Simulation summary

r2SCAN gives triclinic Ag$_2$Sc$_{13}$ [P$\bar{1}$] a volume of 24 Å³/atom.
r²SCAN+U predicts that Sr2NbVO6 [C2/m] has a volume of 12 Å³/atom.
r²SCAN+rVV10 predicts that orthorhombic LiK$_3$Se$_2$ [Ibam] has a volume of 30 Å³/atom.
r2SCAN gives hexagonal InAuZr$_4$C$_2$ [P$\bar{6}$m2] a volume of 18 Å³/atom.
r2SCAN gives CaCuGe3 [I4mm] a volume of 19 Å³/atom.
r2SCAN gives triclinic K$_2$IF$_5$ [P$\bar{1}$] a volume of 19 Å³/atom.
r²SCAN+rVV10 gives triclinic C$_{20}$H$_{24}$N$_4$O$_6$ [P$\bar{1}$] a volume of 9 Å³/atom.
r2SCAN predicts that cubic AlFe$_6$Y$_{12}$ [Im$\bar{3}$] has a volume of 25 Å³/atom.
r2SCAN predicts that Ce2CuS4 [P21/m] has a volume of 21 Å³/atom.
r2SCAN gives Y2Fe2Al2C [C2/m] a volume of 17 Å³/atom.
r2SCAN predicts that orthorhombic ZnNa$_2$S$_2$ [Ibam] has a volume of 21 Å³/atom.
r²SCAN+U+rVV10 gives Cs3TlV2Br9 [C2/m] a volume of 34 Å³/atom.